At the GGA-PBEsol level, As1 Li2 P1 Zn2 (Cm) (uniaxial strain ∥ [100]: +2.4%) (remark: without LO-TO splitting) shows a highest optical phonon frequency at Γ of 340 1/cm. At the EAM (force field) level, Fe1 Ni1 Pt2 (P4/mmm) ((001) biaxial strain, ε = +0.5%) (remark: without LO-TO splitting) shows a highest optical phonon frequency at Γ of 240 1/cm. At the rVV10 level, Pb3 Te4 (R3̄m) shows a near-Fermi-level density of states (DOS, window half-width ≈ 0.2 eV) of 0.746 states/eV per atom. At the r²SCAN level, V2CoC (R3m) shows a density of 6.597 g/cm^3, a mean NN distance of 2.136 angstrom, a cell length a of 2.832 angstrom, a unit cell dimension c of 18.79 angstrom and an average of the 12 shortest interatomic distances from the Co site of 2.703 angstrom.